compound  space group  system  method  remark  result
tetragonal InAlN2 (indium aluminum nitride)  I-42d  n-type carriers  r2SCAN with spin–orbit coupling  -  maximum S²σ/τ at room temperature 1.8 ×10¹⁰ W/(m K² s); maximum S²σ/τ at 600 K 5.0 ×10¹⁰ W/(m K² s); maximum S²σ/τ at 900 K 9.0 ×10¹⁰ W/(m K² s)
rhombohedral ZnNiFe4O8 (zinc nickel iron oxide)  R3m  T/K = 600  r2SCAN+U  -  frequency ω at which the normalized cumulative κ_L reaches 50% 66 cm^-1; frequency ω at which the normalized cumulative κ_L reaches 90% 156 cm^-1
monoclinic vanadium tetraphosphide  C2/c  T/K = 600  DFT-r2SCAN  -  phonon frequency at 50% of cumulative κ_lat (grain size 100 nm) 125 cm^-1; phonon frequency at 90% of cumulative κ_lat (grain size 100 nm) 261 cm^-1
orthorhombic CeScS3 (cerium scandium sulfide)  Pnma  T/K = 600  DFT-r2SCAN  -  phonon frequency at 50% of cumulative κ_lat (grain size 100 nm) 58 cm^-1; phonon frequency at 90% of cumulative κ_lat (grain size 100 nm) 242 cm^-1
tetragonal Y2Ti2O5Se2  I4/mmm  -  DFT-r2SCAN  -  V/N 15.8 Å^3/atom
monoclinic CsAs3O8  C2/c  mobile holes (h⁺)  HSE06 with spin–orbit coupling  -  thermopower S with 1e+18 carriers/cm³ at 900 K 741 uV/K; thermopower S with 1e+19 carriers/cm³ at 900 K 542 uV/K; thermopower S with 1e+20 carriers/cm³ at 900 K 344 uV/K; thermopower S with 1e+21 carriers/cm³ at 900 K 147 uV/K
defect stannite zinc indium selenide  -  -  r2SCAN+rVV10 and r2SCAN  -  longitudinal piezoelectric e constant maximised over direction 0.26 C/m2; max. longitudinal piezo coefficient d 4.5 pC/N; largest shear piezoelectric modulus d 8.0 pC/N; magnitude of the hydrostatic piezoelectric coefficient d_h 0.0 pC/N; maximum longitudinal piezoelectric voltage coefficient g_33* 47.8 mV m/N; maximum thickness-mode electromechanical coupling coefficient k_t² 1.0 %
rhombohedral ScIn(BO3)2  R-3  -  DFT-r2SCAN  -  wavenumber of the most intense infrared band 1226 cm^-1; maximum IR mode intensity 5633 km/mol; total infrared absorption intensity 9640 km/mol; max. polar LO freq. 1386 cm^-1
monoclinic ZrTiS6 (zirconium titanium sulfide)  Pm  -  r2SCAN and r2SCAN+rVV10  signs depend on the cell's orientation  ionic contribution to the clamped EO tensor element r42 -1.43 pm/V; ionic contribution to the clamped EO tensor element r33 0.49 pm/V; ionic contribution to the clamped EO tensor element r51 -0.32 pm/V; ionic contribution to the clamped EO tensor element r13 -0.13 pm/V; ionic contribution to the clamped EO tensor element r23 0.06 pm/V; ionic contribution to the clamped EO tensor element r62 -0.41 pm/V
AgSeF5  Cc  holes  HSE06 with spin–orbit coupling  The holes are so heavy that they may hop rather than move in bands, which the calculation assumes  thermopower S with 1e+18 carriers/cm³ at 900 K 844 uV/K; thermopower S with 1e+19 carriers/cm³ at 900 K 646 uV/K; thermopower S with 1e+20 carriers/cm³ at 900 K 447 uV/K; thermopower S with 1e+21 carriers/cm³ at 900 K 246 uV/K
FeAl2B2  P4/mbm  -  DFT-r2SCAN  -  square root of the c-axis mean-square displacement (MSD) of Fe at 298 K 0.068 Å; root mean square atomic displacement (Fe, ⊥ c, 298 K) 0.052 Å; square root of the c-axis mean-square displacement (MSD) of Al at 298 K 0.066 Å; root mean square atomic displacement (Al, ⊥ c, 298 K) 0.062 Å; square root of the c-axis mean-square displacement (MSD) of B at 298 K 0.064 Å; root mean square atomic displacement (B, ⊥ c, 298 K) 0.065 Å
orthorhombic ZnAlCrS4 (zinc aluminum chromium sulfide)  Imma  T/K = 600  DFT-r2SCAN  -  single-grain lattice thermal conductivity κ_l (a axis, 100 nm grain) 4.1 W/m-K; κ_L ∥ b (within one 100 nm grain) 4.4 W/m-K; κ_L ∥ c (within one 100 nm grain) 4.0 W/m-K
tetragonal LaNiBN  P4/nmm  -  DFT-r2SCAN  -  square root of the c-axis mean-square displacement (MSD) of N at 298 K 0.090 Å; root mean square atomic displacement (N, ⊥ c, 298 K) 0.082 Å
orthorhombic strontium zirconium selenide  Pnma  T/K = 300  r2SCAN+rVV10  -  median mean free path (MFP) of heat-conducting phonons 9.7 nm; median speed of heat-carrying phonons 1.9 km/s; median relaxation time of heat-carrying phonons 5.2 ps
hexagonal AuGaO2 (gold gallium oxide)  P63/mmc  -  DFT-r2SCAN  -  E_f -1.33 eV/atom
zircon-type lutetium arsenate  -  T/K = 300  DFT-r2SCAN  -  κ_lat (a axis) 9.7 W/m-K; κ_L,b 9.7 W/m-K; c-axis lattice thermal conductivity 12 W/m-K